DFT results

Within PBE, Ga₂AlAs₃ in I-4m2 is found to have a shear modulus (Hill average) of 40.37 GPa, a Young's modulus (Hill average) of 99.76 GPa, an elastic constant C11 of 123.8 GPa, an elastic constant C12 of 21.03 GPa and an elastic constant C13 of 43.91 GPa. CdHgV2O7 in C2 was studied in SevenNet-l3i5 (machine-learned potential), where its shear modulus (Hill average) equals 17.43 GPa, its Young's modulus (Hill average) equals 48.40 GPa, its Poisson's ratio (Hill average) equals 0.388, its longitudinal speed of sound in a polycrystal equals 4.283 km/s, its transverse speed of sound in a polycrystal equals 1.831 km/s and its elastic Debye temperature equals 248.2 K. Cr₄AlSnC₂ in P-6m2 was studied in PET-OMat-S (machine-learned potential), where its shear modulus (Hill average) equals 67.85 GPa, its Young's modulus (Hill average) equals 175.7 GPa, its elastic constant C11 equals 247.4 GPa, its elastic constant C12 equals 77.41 GPa, its elastic constant C13 equals 94.96 GPa and its elastic constant C33 equals 253.8 GPa. RuCu₃Al₈ in C222 was studied in PET-MAD-S 1.6 (machine-learned potential), where its shear modulus (Hill average) equals 24.42 GPa and its Young's modulus (Hill average) equals 68.28 GPa. Within PET-MAD-S 1.6 (machine-learned potential), ordered Hf₀.₅Ti₀.₅N in R3m is found to have a shear modulus (Hill average) of 76.75 GPa, a Young's modulus (Hill average) of 202.6 GPa, an elastic constant C11 of 296.5 GPa, an elastic constant C12 of 145.3 GPa, an elastic constant C13 of 122.1 GPa and an elastic constant C33 of 311.7 GPa. B3 magnesium telluride was studied in PET-OMAD-S (machine-learned potential), where its shear modulus (Hill average) equals 8.99 GPa, its Young's modulus (Hill average) equals 25.10 GPa, its elastic constant C11 equals 46.53 GPa, its elastic constant C12 equals 37.20 GPa, its elastic constant C44 equals 13.91 GPa and its Poisson's ratio (Hill average) equals 0.396. Within PET-OMat-S (machine-learned potential), antifluorite sodium selenide is found to have a shear modulus (Hill average) of 12.57 GPa, a Young's modulus (Hill average) of 32.30 GPa, an elastic constant C11 of 42.17 GPa, an elastic constant C12 of 16.46 GPa, an elastic constant C44 of 12.38 GPa and a Poisson's ratio (Hill average) of 0.285. In experiments on Be (P63/mmc), the shear modulus is 147 GPa (isotropic), the Young's modulus is 303 GPa (298 K), the C11 is 289 GPa, the C12 is 27.7 GPa (hexagonal), the C13 is 14 GPa (hcp, single crystal) and the C33 is 336.4 GPa (single crystal, 298 K, adiabatic). Within PET-OMat-S (machine-learned potential), beryllium in P6₃/mmc is found to have a shear modulus (Hill average) of 127.0 GPa, a Young's modulus (Hill average) of 281.8 GPa, an elastic constant C11 of 270.1 GPa, an elastic constant C12 of 66.05 GPa, an elastic constant C13 of 18.92 GPa and an elastic constant C33 of 334.0 GPa.